Computed values

Calculations on an O atom (neighbours Zn at 1.82 Å (which has 4 O), Ga at 1.82 Å (4 O), Zn at 1.94 Å (4 O); 3.88 Å from the defect) at an O vacancy holding one H (charge -1; as H on metal; the missing O was bonded to 1 In, 2 Ga and 1 Zn; nearest metals Ga at 1.7 Å, Ga at 1.7 Å, Zn at 1.9 Å, In at 2.6 Å and Ga at 3.2 Å) in amorphous In-Ga-Zn oxide (In:Ga:Zn = 1:3:6) with r2SCAN ΔSCF (remark: not checked against measurements; a learned potential made the glass; metals trap two of the electrons, and in HSE06 such forms are almost never as stable as charge +1; without the cell's charged background, about 0.2 eV higher per unit of positive charge) yield a core-electron binding energy shift ΔCEBE of O 1s from the O mean in the defect-free film of -0.37 eV.
Calculations on an O atom (bonded to H and C, and to 2 Hf of the surface; donating an H bond to O) of intact adsorbed MeOH on bare m-HfO₂(001) surface (surface coverage 0.95 nm⁻²) with r2SCAN ΔSCF on r2SCAN+rVV10 geometries (remark: not checked against measurements; the surface is metastable, as it has a lower form; at best metastable, as a reacted form is lower) yield a shift in oxygen 1s binding energy from that of oxygen bonded to hydrogen and carbon in methanol vapour of 0.29 eV, an initial-state part of the O 1s shift (relative to O bonded to H and C in gaseous MeOH) of 2.68 eV and a final-state (screening) part of the O 1s shift (relative to O bonded to H and C in gaseous MeOH) of -2.39 eV.
Calculations on an O atom (of a hydroxyl; neighbours Ga at 1.87 Å (which has 4 O), In at 2.14 Å (6 O); H at 1.022 Å; 1.02 Å from the defect) at interstitial H (charge +1; as a hydroxyl; nearest metals Ga at 2.3 Å, Zn at 2.5 Å, Zn at 2.7 Å, In at 2.8 Å and In at 3.5 Å) in amorphous InGaZnO₄ cooled from the melt at 270 K/ps with r2SCAN ΔSCF (remark: a learned potential made the glass; includes a lasting rearrangement of the glass; without the cell's charged background, about 0.2 eV higher per unit of positive charge) yield a core-electron binding energy shift ΔCEBE of O 1s from the O mean in the defect-free film of 0.91 eV.
Calculations on an O atom (bonded to 2 Si at 1.57 to 1.74 Å with an angle of 154°; 3.5 Å from the defect's centre; 4.7 Å into the amorphous SiO2 from the interface) at an O dangling bond (backed by one Si) (charge -1; 3.1 Å into the amorphous SiO2 from the interface) in a stack of Si(001)–SiO₂ interface model 4 with r2SCAN ΔSCF on HSE06 geometries (remark: atoms' shifts narrowly missed their lab check; one small model of the interface) yield a core-level shift (CLS) of O 1s from its mean binding energy inside the pristine (defect-free) amorphous SiO₂ of -2.46 eV.
With HSE06 ΔSCF on r2SCAN+rVV10 geometries, we obtain for an O atom (in C8H8O2Ru; bonded to C; accepting an H bond from O; one of 2 alike) of the adsorbed product of the step Ru(chd)(CO)3 → Ru(chd)(CO)2* + CO (chd = 1,3-cyclohexadiene) on hydroxylated α-cristobalite SiO₂(101) (single silanols, 4.9 OH/nm²) (surface coverage 0.61 nm⁻²) (remark: not checked against measurements; the product may have lower forms) a core-level O 1s binding-energy shift (relative to O bonded to C in gaseous Ru(chd)(CO)3) of -0.99 eV.
With HSE06 ΔSCF on r2SCAN geometries, we obtain for an O atom (neighbours Ga at 1.86 Å (which has 4 O), Zn at 1.96 Å (4 O), In at 2.22 Å (6 O), In at 2.41 Å (6 O)) in In-Ga-Zn oxide (amorphous, 5:1:3 metal atomic ratio) (melt-quench model no. 4, without defects) (remark: not checked against measurements; a learned potential made the glass) a core-electron binding energy shift ΔCEBE of O 1s from the O mean in the defect-free film of 0.13 eV.
Calculations on a complex of interstitial O and a Ga-on-Al substitution (Oᵢ–Ga_{Al}) in sapphire (Al₂O₃) (charge 0, atom: O with 1 O at 1.46 Å and 2 Al at 1.84 to 1.91 Å, part of the defect) with HSE06 ΔSCF on r2SCAN geometries (remark: such values missed their lab check) yield an O 1s core-level binding energy shift from the defect-free crystal of 1.55 eV.
With PBEsol ΔSCF on HSE06 geometries, we obtain for an O atom (bonded to 1 Si at 1.57 Å and 1 Zr at 2.01 Å with an angle of 125°; 0.2 Å into the amorphous Hf0.5Zr0.5O2 from the SiO2/Hf0.5Zr0.5O2 interface nearest the channel's upper face) in a stack of Hf₀.₅Zr₀.₅O₂/SiO₂ gate stack on Si(001) (remark: atoms' shifts narrowly missed their lab check; one small model of the interface; a final state kept from drawing electrons into an empty level; includes this model's interface dipole) an O 1s core-level shift relative to the mean binding energy inside the amorphous SiO₂ on the channel's top face of -1.60 eV, a ΔE_init(O 1s) relative to the mean binding energy inside the a-SiO₂ on the channel's upper face of -1.03 eV and an O 1s CLS, final-state part (ref. mean line inside a-SiO₂ on top channel face) of -0.57 eV.
Calculations on C on O's site next to interstitial H in beta-Ga2O3 [C2/m] (charge -1, on the O site with 3 Ga at 1.84 to 1.94 Å, atom: O with 4 Ga at 1.83 to 2.19 Å, 2.8 Å from the defect) with PBEsol ΔSCF on r2SCAN geometries (remark: such values missed their lab check) yield an O 1s XPS chemical shift vs. the equivalent site in the defect-free crystal of -0.87 eV and an O 1s BE shift referenced to the mean over O sites in the pristine host of -0.76 eV.
With PBEsol ΔSCF on HSE06 geometries, we obtain for an O atom (bonded to 3 Al at 1.74 to 1.93 Å; 4.2 Å into the amorphous Al2O3 from the interface) in a stack of a-ZrO₂-coated a-Al₂O₃ (remark: atoms' shifts narrowly missed their lab check; one small model of the interface; includes this model's interface dipole) a ΔEB(O 1s) referenced to the average line position inside the a-ZrO₂ layer of 0.96 eV, an O 1s BE shift due to initial-state effects, relative to the average BE inside the a-ZrO₂ layer of -0.22 eV and a screening contribution to the O 1s binding energy shift relative to the average in the amorphous ZrO₂ interior of 1.18 eV.
With PBEsol ΔSCF on r2SCAN+rVV10 geometries, we obtain for an O atom (in H3O4Ru; bonded to H and Ru, and to Si of the surface; O-Ru 2.14 Å, O-surface Si 1.76 Å; one of 2 alike) of reacted RuO4 (split into ORu (on C and Si) and 3 × OH (with H from the slab, on Si)) on 4H-SiC(0001), with one H on each top Si atom (coverage 1.02 per nm²) (remark: not checked against measurements; other products may be lower) an O 1s CLS vs. Ru-bonded O in gas-phase RuO₄ of -2.38 eV.
With r2SCAN ΔSCF, we obtain for an O atom (neighbours Zn at 1.98 Å (which has 4 O), Zn at 2.00 Å (4 O), In at 2.17 Å (6 O), In at 2.22 Å (5 O); 2.65 Å from the defect) at interstitial H (charge -1; as H on metal; nearest metals In at 1.8 Å, Ga at 2.2 Å, Ga at 2.7 Å, Zn at 3.1 Å and In at 3.1 Å) in In-Ga-Zn oxide (amorphous, 1:2:1 metal atomic ratio) (remark: not checked against measurements; a learned potential made the glass; usually not the lowest form at this charge; without the cell's charged background, about 0.2 eV higher per unit of positive charge) a core-electron binding energy shift ΔCEBE of O 1s from the O mean in the defect-free film of -0.51 eV.